Relaxed structures from a DFT study of the aqueous cleavage of the Ge-Si bond of GeH2(OH)-SiH3 (a cluster model of SiGe) by NH2O⁻; 3 further explicit waters

They can include metastable forms and fragments. Learned potentials proposed many of the starting structures.

The reactants' complex (1 Ge, 14 H, 1 N, 5 O and 1 Si atoms, charge -1, singlet), relaxed in B3LYP-D4 in a continuum of water:
22
pbc="F F F"
O -0.012 -0.548 0.227
Ge -1.136 -1.809 0.784
Si -3.33 -0.868 1.05
O 1.516 -1.087 -1.762
N 2.182 0.129 -2.104
O -0.96 1.727 -0.729
O 1.293 0.883 1.938
O 1.904 2.35 -0.391
H 1.884 0.363 -3.057
H -1.162 -2.972 -0.247
H -0.634 -2.395 2.133
H -3.829 -0.327 -0.243
H -3.302 0.248 2.034
H -4.305 -1.884 1.533
H 3.176 -0.109 -2.181
H 0.916 -0.864 -0.962
H -0.679 0.829 -0.376
H -0.115 2.215 -0.716
H 0.776 0.264 1.312
H 2.035 0.354 2.263
H 2.006 1.566 -0.997
H 1.774 1.935 0.491

The products' complex (1 Ge, 14 H, 1 N, 5 O and 1 Si atoms, charge -1, singlet), relaxed in B3LYP-D4 in a continuum of water:
22
pbc="F F F"
O -0.169 -1.298 1.192
Ge -0.766 -1.546 -0.427
Si 2.941 -0.252 -1.753
O -0.159 -0.206 -1.555
N -0.613 1.1 -1.176
O 1.254 0.85 1.752
O -1.971 -0.379 2.808
O -2.45 1.654 0.926
H 2.577 -1.223 -0.697
H -0.16 -2.77 -1.144
H -2.31 -1.475 -0.495
H 2.433 -0.7 -3.072
H 2.436 1.103 -1.429
H 4.426 -0.184 -1.83
H 0.237 1.627 -0.944
H -0.969 1.521 -2.04
H 0.677 1.598 1.541
H 0.713 0.038 1.5
H -1.279 -0.794 2.182
H -2.694 -1.022 2.851
H -2.331 0.956 1.61
H -1.822 1.402 0.202

An intermediate (1 Ge, 14 H, 1 N, 5 O and 1 Si atoms, charge -1, singlet), relaxed in B3LYP-D4 in a continuum of water:
22
pbc="F F F"
O 1.853 1.464 -3.056
Ge 1.033 0.766 -1.428
Si -1.055 1.921 -1.608
O 0.222 -0.229 0.325
N 0.215 0.519 1.532
O 1.093 -2.67 0.893
O -0.24 -1.586 3.258
O -2.194 -1.305 0.054
H 1.94 2.427 -3.009
H 2.104 1.305 -0.448
H 1.15 -0.679 -1.95
H -1.68 2.171 -0.281
H -0.902 3.234 -2.293
H -2.009 1.108 -2.41
H -0.454 1.29 1.418
H 1.136 0.97 1.616
H 0.57 -3.268 0.339
H 0.786 -1.748 0.635
H -0.119 -0.734 2.746
H 0.157 -2.235 2.646
H -2.32 -1.825 0.86
H -1.285 -0.898 0.16

An intermediate (1 Ge, 14 H, 1 N, 5 O and 1 Si atoms, charge -1, singlet), relaxed in B3LYP-D4 in a continuum of water:
22
pbc="F F F"
O -0.839 -0.047 1.538
Ge -2.142 -1.016 0.762
Si 2.15 -1.522 1.551
O -2.777 -0.022 -0.636
N -1.826 0.138 -1.699
O -0.538 2.575 0.565
O 0.915 -0.449 -1.483
O 1.469 2.225 -1.393
H 0.068 -0.465 1.406
H -3.351 -1.056 1.695
H -1.56 -2.324 0.222
H 2.079 -3.015 1.85
H 3.5 -1.526 0.84
H 2.65 -1.067 2.917
H -1.781 1.149 -1.862
H -2.277 -0.261 -2.528
H -0.658 1.661 0.903
H 0.173 2.494 -0.108
H -0.073 -0.334 -1.514
H 1.109 -0.73 -0.556
H 2.354 2.352 -1.019
H 1.355 1.24 -1.453
